First-principles data

DD-PBE0 gives H_i defect in amorphous In-Ga-Mg oxide, cation ratio In:Ga:Mg = 1:1:1 (remark: a learned potential made the glass; not checked against measurements; some of its traps are shallow in r2SCAN, and may ionise in a larger cell) a standard deviation among sites of the thermodynamic charge transition level (+1/-1) of 0.19 eV and a standard deviation over sites of the transition level ε(+1/-1), including any exothermic hop at each charge of 0.17 eV.